DFT results

Within SOGGA, the (110) surface of IrRh3 in Pmmm (6.6 Å film) is found to have an electronic density of states near the Fermi level (within about 0.2 eV) of 1.537 states/eV per atom.

Sr₃Al₂Sn₂ (100) in Immm (film thickness 8.9 Å) was studied in hybrid DFT (HSE06), where its electronic density of states near the Fermi level (within about 0.2 eV) equals 0.488 states/eV per atom.

Within MS0, Hf₂TiRh₃ (101) in P4/mmm (film thickness 8.8 Å) is found to have an electronic density of states near the Fermi level (within about 0.2 eV) of 0.841 states/eV per atom.

The (110) surface of La5AgZn4 in P4/mmm (7.9 Å film) was studied in hybrid DFT (HSE06) (remark: doubtful: the cells may differ in a second way, such as a distortion that only some of them made, so their differences needn't come from the stated change), where its electronic density of states near the Fermi level (within about 0.2 eV) equals 0.669 states/eV per atom.

Within DFT (PBEsol), the (100) surface of Sc2Ni2Si in Immm (7.8 Å film) is found to have an electronic density of states near the Fermi level (within about 0.2 eV) of 0.790 states/eV per atom.

A (100) film of Ru4Ir4Co (about 8 Å thick (on the ordered crystal's own axes), with Rh for the outermost Ir) was studied in DFT (PBEsol), where its electronic density of states near the Fermi level (within about 0.2 eV) equals 1.347 states/eV per atom, its spin polarization near the Fermi level equals -5.52 % and its maximum local spin moment equals 0.986 Bohr magnetons.

The (001) surface of NiPt in I41/amd (9.5 Å film) was studied in hybrid DFT (HSE06), where its electronic density of states near the Fermi level (within about 0.2 eV) equals 0.342 states/eV per atom, its spin polarization near the Fermi level equals -45.97 % and its maximum local spin moment equals 1.397 Bohr magnetons.

The (010) surface of LaAu3As2 in P-1 (14.1 Å film) was studied in DFT (r2SCAN), where its electronic density of states near the Fermi level (within about 0.2 eV) equals 0.139 states/eV per atom.

Within hybrid DFT (HSE06), BaMgAuAg (112̄0) in R3m (film thickness 7.1 Å) (remark: doubtful) is found to have an electronic density of states near the Fermi level (within about 0.2 eV) of 0.458 states/eV per atom.

NbCuTe₂ in P2₁/m was studied in DFT (PBEsol), where its electronic density of states near the Fermi level (within about 0.2 eV) equals 0.334 states/eV per atom.

Within DFT (r2SCAN), a (101) surface slab of ScTa₂Ga₄ (thickness: approx. 13 Å, indexing: ordered cell) is found to have an electronic density of states near the Fermi level (within about 0.2 eV) of 0.512 states/eV per atom.

Co₂Pd (101̄0) in P6̄2m (film thickness 11.7 Å) was studied in DFT (r2SCAN), where its electronic density of states near the Fermi level (within about 0.2 eV) equals 0.724 states/eV per atom, its spin polarization near the Fermi level equals -65.17 % and its maximum local spin moment equals 2.196 Bohr magnetons.

Rh₂CoSn in I4/mmm was studied in DFT (PBEsol), where its electronic density of states near the Fermi level (within about 0.2 eV) equals 1.022 states/eV per atom, its mean Fermi speed equals 2.630 10⁵ m/s, its spin polarization near the Fermi level equals -50.38 % and its maximum local spin moment equals 1.706 Bohr magnetons.

CoAl₃ in P3̄m1 was studied in BLYP, where its electronic density of states near the Fermi level (within about 0.2 eV) equals 0.585 states/eV per atom, its mean Fermi speed equals 4.229 10⁵ m/s, its spin polarization near the Fermi level equals -16.75 % and its maximum local spin moment equals 0.487 Bohr magnetons.

UPt₂Sn (112̄0) in P6₃/mmc (film thickness 8.3 Å) was studied in DFT (PBEsol), where its electronic density of states near the Fermi level (within about 0.2 eV) equals 1.771 states/eV per atom, its spin polarization near the Fermi level equals 55.19 % and its maximum local spin moment equals 1.975 Bohr magnetons.

Ag₇Zn₂Ga₂ (010) in Imm2 (film thickness 5.9 Å) was studied in DFT (PBEsol) (remark: doubtful), where its electronic density of states near the Fermi level (within about 0.2 eV) equals 0.268 states/eV per atom.

RhCo (110) in I4₁/amd (film thickness 9.0 Å) was studied in r2SCAN+rVV10, where its electronic density of states near the Fermi level (within about 0.2 eV) equals 0.905 states/eV per atom, its spin polarization near the Fermi level equals -47.65 % and its maximum local spin moment equals 2.233 Bohr magnetons.

The (001) surface of V7W2Mo2 in C2/m (11.4 Å film) was studied in optPBE-vdW, where its electronic density of states near the Fermi level (within about 0.2 eV) equals 0.981 states/eV per atom.

Within DFT (r2SCAN), YAu₂In (101̄0) in P6₃/mmc (film thickness 12.2 Å) (remark: doubtful) is found to have an electronic density of states near the Fermi level (within about 0.2 eV) of 0.512 states/eV per atom.

Within DFT-LDA, the (110) surface of Pt5Au4 in I4/mmm (12.0 Å film) is found to have an electronic density of states near the Fermi level (within about 0.2 eV) of 1.024 states/eV per atom.

HfZr₃S₆ (010) in C2/m (film thickness 21.3 Å) was studied in r2SCAN+SOC, where its electronic density of states near the Fermi level (within about 0.2 eV) equals 0.349 states/eV per atom.

Within DFT (PBEsol), Au₂GeBi₂ (110) in P1̄ (film thickness 7.7 Å) is found to have an electronic density of states near the Fermi level (within about 0.2 eV) of 0.399 states/eV per atom.

The (10-10) surface of BaAu5 in P6/mmm (16.0 Å film) was studied in hybrid DFT (HSE06), where its electronic density of states near the Fermi level (within about 0.2 eV) equals 0.293 states/eV per atom.

TiNbSb (100) in I4mm (film thickness 3.5 Å) was studied in DFT (PBEsol), where its electronic density of states near the Fermi level (within about 0.2 eV) equals 1.174 states/eV per atom.

Within HISS, FePt4Pd in P4/mmm is found to have an electronic density of states near the Fermi level (within about 0.2 eV) of 0.377 states/eV per atom, a spin polarization near the Fermi level of -26.75 % and a maximum local spin moment of 3.405 Bohr magnetons.

Within HSE12, Ag₃Cu₂ (101) in P4/nmm (film thickness 11.2 Å) is found to have an electronic density of states near the Fermi level (within about 0.2 eV) of 0.234 states/eV per atom.

Within r2SCAN+rVV10, Sc₂NiGa (110) in P4/mmm (film thickness 4.5 Å) is found to have an electronic density of states near the Fermi level (within about 0.2 eV) of 1.230 states/eV per atom.

Zr₆Zn₅In (001) in Immm (film thickness 6.5 Å) was studied in hybrid DFT (HSE06), where its electronic density of states near the Fermi level (within about 0.2 eV) equals 0.692 states/eV per atom.

Within MS1, Mg₂IrSi₂ in P4/mbm is found to have an electronic density of states near the Fermi level (within about 0.2 eV) of 0.144 states/eV per atom.

Sc₃Pt₂Ag₃ in P6̄2m was studied in DFT (r2SCAN), where its electronic density of states near the Fermi level (within about 0.2 eV) equals 0.667 states/eV per atom.

A sheet of ZrSnSe4 in Pmn21 (3 layers) was studied in DFT (r2SCAN), where its electronic density of states near the Fermi level (within about 0.2 eV) equals 0.186 states/eV per atom.

The (010) surface of Ca2GaAl2 in C2/m (8.9 Å film) was studied in r2SCAN+SOC, where its electronic density of states near the Fermi level (within about 0.2 eV) equals 0.560 states/eV per atom.